Computed values

formula, space group, method, oxygen 2p occupation number per atom, normalized first moment of the occupied O 2p projected density of states about the VBM [eV]
trigonal CaSn(SO4)2, P-3m1, r²SCAN, 4.9, -3.45